DFT results

Calculations on Si<sub>Hf</sub>–Zr<sub>Hf</sub> in monoclinic hafnium dioxide (P2<sub>1</sub>/c) (charge -1, spin 1/2, about C1 symmetry, nucleus: O with 3 Hf at 2.07 to 2.13 Å, 2.75 Å from the atom with the most spin) with HSE06 yield a ¹⁷O isotropic hyperfine coupling constant of -46.5 MHz, an A<sub>dip</sub>(¹⁷O) (A∥ = A<sub>iso</sub> + 2A_dip) of -4.83 MHz, an e²qQ/h for ¹⁷O of 0.91 MHz, a η<sub>Q</sub> of 0.48, a net spin within the atom's Voronoi cell of 0.052 electrons and an integrated s spin density inside the atomic PAW sphere of 0.005 electrons.
Calculations on Pt<sub>i</sub> in α-aluminium oxide (R-3c) (charge -1, spin 1/2, about C1 symmetry, nucleus: O with 3 Al at 1.81 to 1.94 Å and 1 Pt at 2.23 Å, 2.23 Å from the atom with the most spin) with PBEsol on HSE06 geometries (remark: this charge is never the stable one) yield a ¹⁷O isotropic hyperfine coupling constant of -91.0 MHz, an A<sub>dip</sub>(¹⁷O) (A∥ = A<sub>iso</sub> + 2A_dip) of -22.3 MHz, an e²qQ/h for ¹⁷O of 2.19 MHz and a net spin within the atom's Voronoi cell of 0.136 electrons.
With HSE06, we obtain for Ge<sub>Zr</sub>–V<sub>O</sub> in monoclinic zirconium oxide (charge +1, spin 1/2, on the O site with 3 Zr at a mean 2.09 Å, about C1 symmetry, nucleus: O with 1 Ge at 1.82 Å and 2 Zr at 2.07 to 2.18 Å, 1.82 Å from the atom with the most spin) (remark: this charge is never the stable one) a ¹⁷O isotropic hyperfine coupling constant of -43.2 MHz, an A<sub>dip</sub>(¹⁷O) (A∥ = A<sub>iso</sub> + 2A_dip) of -12.1 MHz, an e²qQ/h for ¹⁷O of -3.88 MHz, a η<sub>Q</sub> of 0.16, a net spin within the atom's Voronoi cell of 0.074 electrons and an integrated s spin density inside the atomic PAW sphere of 0.005 electrons.